DFT results

Ga2Al2NAs3 (P3m1, no. 156) | vdW-DF3-opt1 (remark: doubtful: it includes the strain energy of another functional's geometry) | ΔHf -0.37 eV/atom
ordered Hf2.5Ti1.5W3 (Pm, no. 6) | HSE06 hybrid DFT (remark: doubtful: it includes the strain energy of another functional's geometry) | ΔHf 0.18 eV/atom